Calculated properties

According to DFT-r2SCAN, Hf substituting for Ti in TiTaC2 (Pmmn) (1 in 8) has a substitutional energy of 0.12 eV. At the MACE-MPA-0 (machine-learned potential) level, Cu replacing Pd (CuPd) in PtPdSi (#216) (1 out of 8) shows a substitutional energy of 0.93 eV. At the PBE+D3(BJ) level, Sn replacing Bi (SnBi) in Cu2Bi2Al2S3Cl8 (#176) (1 out of 4) shows a substitutional energy of 0.08 eV. At the DFT-PBEsol level, Sb replacing Se (SbSe) in ferroselite (iron diselenide) (1 out of 16) shows a substitutional energy of 0.97 eV. According to SevenNet-l3i5 (machine-learned potential), Br replacing Se (BrSe) (3-fold site) in Mo6InSe8 Chevrel phase (1 out of 16) has a substitutional energy of -0.09 eV. At the DFT-PBEsol level, Si replacing Ge (SiGe) in orthorhombic palladium monogermanide (1 out of 16) shows a substitutional energy of -0.21 eV. At the DFT (LDA) level, Sb replacing Se (SbSe) in SnSSe (#156) (1-in-9 doping, with -1.2% equibiaxial strain parallel to (0001)) (remark: doubtful: it includes the strain energy of another functional's geometry) shows a substitutional energy of 1.63 eV. At the DFT-PBE level, Pb replacing Sb (PbSb) (site 2 of 2) in a sheet of GeSb2SeTe3 (in-plane biaxial strain ε = +1%, substitution fraction 1/8) (remark: doubtful: it includes the strain energy of another functional's geometry) shows a substitutional energy of -0.13 eV.